Calculated properties

With HISS, we obtain for a Si vacancy near the interface of HfO2/SiO2 on Si0.75Ge0.25(001) strained in-plane to Si (1.7 Å into the Si0.75Ge0.25 from interface 1, the upper (001) face of Si0.75Ge0.25 against SiO2, at a site bonded to 1 Ge + 3 Si) (remark: one site in one model; shallow levels aren't counted; a nearby site is lower; a lower state of another sort isn't counted; includes a wider rearrangement of the stack) a q (EF at Si0.75Ge0.25 CBM) of -1 e.